Computed values

HSE predicts that tetragonal MgAg2Sn [P4/mmm] has an atomic volume of 20 Å3/atom.

HSE predicts that Sr2MnTeO6 [Fm-3m] (remark: not the ground state; without LO-TO splitting) has an ω_max(Γ) of 774 cm^-1.

GGA-PBEsol gives triclinic SrAg2SiS3Se [P1] (remark: without LO-TO splitting) an ω_max(Γ) of 505 cm^-1.

PET-OMat-S (machine-learned potential) predicts that PtCoNi2Si2 [P4mm] (on the lattice of PtPdNi2Si2) (remark: without LO-TO splitting) has an ω_max(Γ) of 440 cm^-1.

r²SCAN predicts that In5Ga3As8 [R3m] (on the lattice of In5Ga3P8) has a ⟨dNN⟩ of 2.457 Å and an average As-site bond length (4 nearest neighbors) of 2.489 Å.

GGA-PBEsol predicts that AgHg2InS4 [I-42m] has a shear modulus (VRH average) of 15.93 GPa, an E_VRH of 44.00 GPa, a single-crystal elastic constant C11 of 73.56 GPa, a single-crystal elastic constant C12 of 56.15 GPa, a single-crystal elastic constant C13 of 55.86 GPa and a single-crystal elastic constant C33 of 72.90 GPa.

SevenNet-0 (machine-learned potential) gives orthorhombic Ta2RuCu [Cmmm] (remark: doubtful: it relaxed to a cell whose proportions differ from the given one's by over 8%) a bulk modulus B0 of 199 GPa.

r²SCAN gives monoclinic MgAg2SiSe2S2 [Pc] a formation enthalpy of -0.7 eV per atom.

EAM (force field) predicts that orthorhombic Fe2Co2NiPt3 [Fmmm] has a polycrystalline transverse sound velocity of 1.906 km/s and a Debye temperature ΘD from the average sound velocity of 277.4 K.

HSEsol+SOC gives orthorhombic HfScRh2Cu2Si4 [C222] a density of states N(E) averaged over approximately EF ± 0.4 eV of 0.409 states/eV per atom.

PBEsol+D3(BJ) gives monoclinic In4Al2NSb2As3 [Pm] (remark: doubtful: it includes the strain energy of another functional's geometry) a formation enthalpy of 0.0 eV per atom.

HSE gives cubic Co7Al [Fm-3m] (+1.5% uniaxial deformation along [001]) an atomic volume of 12 Å3/atom.

HSE gives tetragonal Ti4RhPd [P4/mmm] (biaxially strained by -1% in the (001) plane) a density of states N(E) averaged over approximately EF ± 0.2 eV of 0.421 states/eV per atom, a strain energy of 1.458 meV atom⁻¹ and an average in-plane stress (tensile positive) of -1.643 GPa.

WC predicts that tetragonal CaTiPt2Al [I-4m2] has a calculated band gap of 0.0 eV.

rVV10 predicts that orthorhombic AlCrO2Cl2 [Pmm2] has an atomic volume of 16 Å3/atom.

GGA-PBEsol gives V2Al3 [C2/m] a formation enthalpy of -0.2 eV per atom.